DFT results

We ran r2SCAN + spin-orbit coupling on electrons in Ca6Ge2O (Fm-3m) (remark: The undoped crystal's own electrons and holes change the coefficient by 10 μV/K or more up to 10¹⁸ per cm³ at 600 K and up to 10¹⁹ at 900 K, and the second set's often at heavier doping and lower temperature too. Those values hang on the gap, and on giving electrons and holes the same relaxation time. r2SCAN usually makes a gap too narrow. HSE06 gives these bands a gap of 0.79 eV) and found that its (PF/τ)_max (600 K, abs(S) ≥ 100 μV/K) is 12 ×10¹⁰ W/(m K² s) and its (PF/τ)_max (900 K, abs(S) ≥ 100 μV/K) is 28 ×10¹⁰ W/(m K² s).